Calculated properties

r2SCAN ΔSCF on r2SCAN+rVV10 geometries run on (2×1)-reconstructed Si(100) surface with one Si–NH2 and one Si–H per dimer, all Si–NH2 on the same side of the row, O atom (in C2H4O2; bonded to C, and to Si of the surface) of reacted acetic acid (inserted into a surface Si-Si bond), areal coverage of 0.85 per square nanometer (remark: other products may be lower) finished: O 1s XPS peak position on a binding-energy scale zeroed at the adsorbate-free surface's vacuum level and calibrated with one measured line = 535.83 eV
rev-vdW-DF2 run on reaction Al(CH3)3* + RhF6* → Al(CH3)3F* + RhF5* on the Al/Rh-terminated RhAl(110) surface (remark: this method puts whole depositions too far uphill) finished: ΔrE for separately adsorbed species = -3.38 eV
ωB97M-V//ωB97X-D3(BJ) run on polar dissociation of an isolated SiFCl2Br molecule to SiFClBr⁺ and Cl⁻ by electron impact (remark: not checked against measurements) finished: thermodynamic threshold (T = 0 K) = 9.16 eV
transition-state theory on rev-vdW-DF2//r2SCAN+rVV10 run on 4H-SiC(11-20) with all other sites capped by H, reaction SiF4(g) → SiF3* + F* (dissociative adsorption; SiF3 goes to the C atom and F to the Si atom) at two bonded surface atoms (bare Si and bare C), 1.07 nm² slab cell (remark: r2SCAN+rVV10 missed its lab check on barriers) finished: log₁₀ of the rate of crossing the barrier from the gas, per free site, in s⁻¹, at p = 1 Torr and T = 1100 °C = 2.1, log₁₀ of the rate of crossing the barrier from the gas, per free site, in s⁻¹, at p = 1 Torr and T = 1350 °C = 2.2, log₁₀ of the rate of crossing the barrier from the gas, per free site, in s⁻¹, at p = 1 Torr and T = 1600 °C = 2.3
PBE0-D3(BJ)//ωB97X-D3(BJ) run on gas-phase dissociation GaMe2(NCO) → GaMe(NCO) + CH3 (remark: not checked against measurements) finished: bond dissociation energy D_0 = 3.12 eV
r2SCAN run on amorphous phase of In-Ga-Zn-O with 2:1:2 cation stoichiometry, O atom (bonded to 3 In and 1 Ga; 3.28 Å from the defect) at an O vacancy holding two H (charge 0; as two H on metals; the missing O was bonded to 1 In, 1 Ga and 2 Zn; nearest metals Zn at 2.0 Å, Zn at 2.0 Å, Ga at 2.5 Å, In at 2.8 Å and Zn at 3.1 Å) (remark: not checked against measurements; a learned potential made the glass; includes a lasting rearrangement of the glass; with the core hole its sign may differ) finished: initial-state contribution to the O 1s binding energy shift from the average over O atoms in the defect-free film = 0.01 eV, ΔEB(O 1s, initial state) with respect to the same site in the defect-free cell = 0.16 eV
harmonic transition-state theory on RPBE//rev-vdW-DF2 run on reaction Zr(N(CH3)2)3* → Zr(N(CH3)2)2* + N(CH3)2* on Si-terminated ZrSi2(021) (axes c < a < b) finished: log10 of the forward rate constant in s⁻¹ at 200 °C = 11.4, log10 of the forward rate constant in s⁻¹ at 300 °C = 11.6, log10 of the forward rate constant in s⁻¹ at 400 °C = 11.8, log10 of the reverse rate coefficient in s⁻¹ per surface site at 300 °C, for unit coverages of the reacting species = 6.5
r2SCAN+rVV10 run on α-PbO2-type TiO2 with 4 Al for Ti and 2 O vacancies in 12 formula units, space group P1, single quasi-random configuration, relaxed stress-free cell (remark: not checked against measurements; the α-PbO2-type cell is partly reconstructed; the α-PbO2-type cell's phonons weren't tested) finished: mean titanium–ligand distance = 1.891 angstrom, effective number of neighbours coordinating titanium = 4.8, mean aluminum–ligand distance = 1.811 angstrom, effective number of neighbours coordinating aluminum = 4.5
r2SCAN + Boltzmann transport with a constant mean free path run on AlB2-type yttrium disilicide, after r2SCAN structural relaxation (remark: this method missed its lab check; the lattice has imaginary phonons at 295 K in one or more functionals; the mean Hall coefficient's sign depends on the scattering that is assumed; the bands' parts of the mean Hall coefficient nearly cancel, so unequal scattering could change even its sign) finished: weak-field ordinary Hall coefficient at 295 K with the magnetic field along the a axis = -0.304 ×10⁻¹⁰ m³/C, ordinary weak-field Hall coefficient at 295 K with the field along the c axis (negative for electron-like carriers) = 0.819 ×10⁻¹⁰ m³/C, directionally averaged low-field Hall coefficient R0 at T = 295 K = 0.070 ×10⁻¹⁰ m³/C
PBEsol run on 2-atom W cluster on bare β-Si3N4(0001), most stable cluster geometry obtained, surface reaction not included (remark: the same calculation in r2SCAN+rVV10 missed its lab check; an atom lies within the surface; rests on an intact structure that is metastable against reacting with the surface; the surface is metastable, as it has a lower form) finished: energy gain per atom on clustering of isolated adatoms (positive if clustering is favorable) = 0.28 eV, detachment energy of one atom to an isolated adatom = 0.56 eV, energy per metal atom referenced to the bulk phase of the metal = 1.45 eV, binding energy per atom relative to free atoms (positive = bound) = 7.70 eV
r2SCAN run on Y3NiAl3Ge2 (space group P-62m), r2SCAN structure finished: G/A (ballistic) across (0001) = 0.250 ×10¹⁵ S/m², G/A (ballistic) across (10-10) = 0.363 ×10¹⁵ S/m², G/A (ballistic) across (11-20) = 0.364 ×10¹⁵ S/m², G/A (ballistic) across (10-11) = 0.316 ×10¹⁵ S/m²
B2GP-PLYP-D3(BJ)//ωB97X-D3(BJ) run on gaseous NiOI, name: iodooxonickel (remark: not checked against measurements; probably a little low, as the bonds to iodine come out too short) finished: vertical electron affinity EA_v = 3.75 eV, anion vertical electron detachment energy (VEDE) = 3.79 eV
HISS + transition-state theory with a kT/h prefactor run on a regular O atom near the interface of amorphous Al2O3 on amorphous InGaZn4O7, 0.2 Å into the amorphous Al2O3 from interface 1, total charge +1, reaction: O-H → H on another O, sought towards the channel's middle (remark: one path at one site in one model; not checked against measurements) finished: base-10 logarithm of the reverse rate constant (s⁻¹) including zero-point energy at 125 °C = -2.7, base-10 logarithm of the reverse rate constant (s⁻¹) including zero-point energy at 400 °C = 3.9
ωB97M-V//ωB97X-D3(BJ) run on bond scission of BaF⁺ in vacuum leading to separated Ba⁺ and F (remark: not checked against measurements) finished: D(0 K) = 6.47 eV
rev-vdW-DF2 run on SiH4/C54-TiSi2(111) (Si-terminated, Si precoverage 8.8 nm⁻²), simulation cell of 1.36 nm² in the surface plane finished: q_Bader(ads) = -0.03 e, work function change upon adsorption, ΔΦ = -0.03 eV, upper end of the adsorbate's harmonic vibrational spectrum = 2173 1/cm
LC-ωPBE-D3(BJ)/SMD//B3LYP-D4 run on aqueous cleavage of the Ga-O bond of Ga(OH)2(H2O)-OGa(OH)2(H2O) (a cluster model of Ga2O3) by oxalic acid, 3 extra explicit H2O, [etchant] = 1 M, incoming ligand coordinates to the metal first (remark: this method missed its lab check; no saddle was found, so a constrained structure stands in for it; includes the metal's uptake of water; the metal may hold too few waters; forms with a further bridge, which can be much lower, were left out) finished: ΔG‡(TS2) with respect to the separated reactants for Ga–O bond formation at 25 °C = -0.4 kJ mol⁻¹